Within B3LYP-D4/C-PCM, the first transition state in the aqueous cleavage of the Si-O bond of Si(OH)3-OGe(OH)3 (a cluster model of SiGe's oxide) by HF with HCl (3 further explicit waters, etchant at 1 mol/L, its parts already together, associative path; at this point: Si-F forms) is found to have a r(Si–O_leaving) of 1.646 Å, a modulus of the imaginary frequency ωi of 190 cm-1, a length of the forming Si–F bond of 2.208 Å and an entering group–reaction centre–leaving group angle of 82 degrees.
Within r2SCAN+rVV10 on r2SCAN geometries, an extra Ga atom in amorphous Zn2SiO4 (charge +3, mean over cells) (remark: not checked against measurements; a learned potential made the glass; a lower path may be missing) is found to have an effective migration barrier over 10 Å, measured from the lowest site of 2.65 eV.